Calculated properties

When the recoil ejection of Ge from the surface of Cl-terminated Ge(100)-(2×1) (one Cl per dimer atom) (outward normal kick of 10.42 eV, Ge site with 4 Ge-Ge bonds to the surface, 3.28 Å down from the uppermost atom, 1.28 nm² surface cell at 0 K, one trajectory) is calculated with r2SCAN molecular dynamics, the perpendicular kinetic energy E⊥ of Ge at 100.35 fs is 2.47 eV, the perpendicular kinetic energy E⊥ of Ge at 120.03 fs is 2.12 eV, the perpendicular kinetic energy E⊥ of Ge at 141.93 fs is 1.67 eV, the perpendicular kinetic energy E⊥ of Ge at 171.52 fs is 1.11 eV, the perpendicular kinetic energy E⊥ of Ge at 202.78 fs is 0.74 eV and the perpendicular kinetic energy E⊥ of Ge at 238.51 fs is 0.53 eV.